{"formula": "Rb₃Au₃Zn₄ intermetallic", "sg": "P3̄m1", "xc": "r2SCAN", "volume per atom [Å^3/atom]": 29.6}
{"formula": "VWCl6", "sg": "P-31m", "xc": "r2SCAN+U+rVV10", "volume per atom [Å^3/atom]": 24.6}
{"formula": "LiMgBS₃", "sg": "Cc", "xc": "HSEsol", "volume per atom [Å^3/atom]": 18.9}
{"formula": "Li₃AuZnAlAs₃", "sg": "C222₁", "xc": "HSE06", "volume per atom [Å^3/atom]": 17.7}